DFT results

With transition-state theory on rev-vdW-DF2//r2SCAN+rVV10, we obtain for H2 adsorbed on amorphous Si3N4 with 4.3 NH2 and 4.3 NH per nm², carrying the product of Mo(PhEt)2 → Mo(PhEt)* + PhEt (at a gas pressure of 10 Pa, in a 1.16 nm² simulation cell) (remark: not checked against measurements; one patch of a glass that a learned potential made; the precursor's own reaction is doubtful; the slab has a lower form) a log₁₀ of the equilibrium fractional surface coverage of the undissociated molecule at 250 °C, reactions excluded of -7.8.
Calculations on bis(ethylcyclopentadienyl)ruthenium adsorbed on a full inhibitor layer of hexamethyldisilazane (bound by SiMe3(NHSiMe3) + H* → SiC3H9* + SiC3H11N; 2.8 per nm²) on amorphous SiO2 with 4.1 OH per nm² (1.45 nm² cell, gas at 10 Pa) with transition-state theory on r2SCAN+rVV10 (remark: not checked against measurements; one patch of a glass that a learned potential made; the slab has a lower form; with estimated vibrations) yield a log₁₀ of the equilibrium fractional surface coverage of the undissociated molecule at 250 °C, reactions excluded of -9.3.
Calculations on (dimethylamino)trimethylsilane adsorbed on Mo(110) surface covered by half a monolayer of oxygen on triply coordinated sites in a (2×1) pattern (at a gas pressure of 10 Pa, in a 1.12 nm² simulation cell) with transition-state theory on optB88-vdW//r2SCAN+rVV10 (remark: not checked against measurements) yield a log₁₀ of the equilibrium fractional surface coverage of the undissociated molecule at 250 °C, reactions excluded of -7.2.
Calculations on tetrakis(ethylmethylamido)hafnium adsorbed on W(110) surface covered by half a monolayer of oxygen on triply coordinated sites in a (2×1) pattern (at a gas pressure of 10 Pa, in a 1.13 nm² simulation cell) with transition-state theory on rev-vdW-DF2//r2SCAN+rVV10 (remark: not checked against measurements; crowded by its periodic images) yield a log₁₀ of the equilibrium fractional surface coverage of the undissociated molecule at 250 °C, reactions excluded of -0.7.